First-principles data

PBE0-D3(BJ) run on gaseous Si(tBu)F3 finished: dipole moment = 2.61 D, HOMO energy = -8.75 eV, computed HOMO-LUMO gap = 8.47 eV, zero-point energy = 344.5 kJ/mol, standard entropy at 298 K = 393 J/(mol K), harmonic wavenumber of the strongest infrared band = 958 cm-1
r2SCAN-D4//ωB97X-D3(BJ) run on gaseous SnFBr2, name: dibromofluorotin (remark: not checked against measurements) finished: vertical ionization energy = 9.51 eV, adiabatic ionization energy = 8.78 eV, vertical electron affinity = 3.20 eV, adiabatic electron affinity = 3.92 eV, anion vertical detachment energy = 4.23 eV
DFT (PBEsol) run on supported Ru_6 cluster on bare θ-TaN(0001), Ta-terminated, unreacted with the surface (remark: the same calculation in r2SCAN+rVV10 missed its lab check) finished: energy of the heaped or upright form less the flat-lying form = 3.54 eV
HSE06 hybrid DFT run on substitutional As on the Se site in freestanding 1T-ZrSe2 monolayer (remark: a carrier spreads over the cell; such sites, shapes and spins missed their lab check) finished: net spin moment (charge 0) = 1 μB, distance from the As atom to its nearest neighbour, Zr (charge 0) = 2.63 Å, Bader charge of the As atom (charge 0) = -1.10 e
harmonic transition-state theory on optB88-vdW//rev-vdW-DF2 run on Mo(CO)6* → Mo(CO)5* + CO* on Mo(110) precovered with 4.6 H atoms/nm², 1.75 nm² cell (remark: the same calculation in rev-vdW-DF2 missed its lab check on clean surfaces' barriers; may be too fast, as any rise to the separated fragments isn't counted) finished: log10 of the forward rate constant in s⁻¹ (200 °C) = 12.0, log10 of the forward rate constant in s⁻¹ (300 °C) = 12.1, log10 of the forward rate constant in s⁻¹ (400 °C) = 12.2, log10 of the reaction probability per collision from the gas (300 °C, if the layer doesn't block it) = 0.0
harmonic transition-state theory on r2SCAN+rVV10//rev-vdW-DF2 run on loss of one H atom from adsorbed CH2 to the surface, forming CH* and H*, on Al-terminated RuAl(100) (remark: the same calculation in rev-vdW-DF2 missed its lab check on barriers) finished: log10 of the forward rate constant in s⁻¹ (200 °C) = -0.9, log10 of the forward rate constant in s⁻¹ (300 °C) = 1.5, log10 of the forward rate constant in s⁻¹ (400 °C) = 3.3, log10 of the backward rate constant in s⁻¹ (300 °C, per site at unit coverages) = 5.2
LAK on r2SCAN geometries run on amorphous In-Ga-Zn oxide (In:Ga:Zn = 1:2:1), Ga atom (neighbours O at 1.83, 1.85, 1.85 and 1.85 Å; nearest metal In at 2.99 Å; 2.72 Å from the defect) at interstitial H (charge 0; as H on metal; nearest metals Zn at 1.9 Å, Ga at 2.7 Å, Ga at 3.0 Å, Ga at 3.2 Å and Zn at 3.4 Å) (remark: a learned potential made the glass; the structure isn't a minimum in HSE06; the isotropic part lacks core polarization; this form is never the stable one in HSE06) finished: isotropic ⁶⁹Ga hyperfine coupling = -22.9 MHz, principal ⁶⁹Ga hyperfine value (smallest in size) = -21.2 MHz, principal ⁶⁹Ga hyperfine value (middle in size) = -23.4 MHz, principal ⁶⁹Ga hyperfine value (largest in size) = -24.3 MHz
r2SCAN on HSE06 geometries run on monoclinic zirconia, H interstitial complexed with a F interstitial, charge -1, spin 1/2, about C1 symmetry, nucleus: Zr with 7 O at 2.11 to 2.30 Å and 1 H at 2.43 Å, with the most spin (remark: hardly checked against measurements for such a metal; this charge is never the stable one; much of the isotropic part may be the PAW potential's error; the isotropic part is numerically unsure by about 3 MHz; the orbital term is left out, and may be large; the isotropic part lacks core polarization; in a test radical the isotropic part was over 25% off the all-electron value) finished: isotropic ⁹¹Zr hyperfine coupling a = 54.0 MHz